BaLaAlO4 (P212121) was studied in r²SCAN, where its shear modulus equals 56 GPa and its Young's modulus equals 143 GPa.
BaHgGeTe4 (Ama2) was studied in r²SCAN+rVV10, where its shear modulus equals 12 GPa and its Young's modulus equals 32 GPa.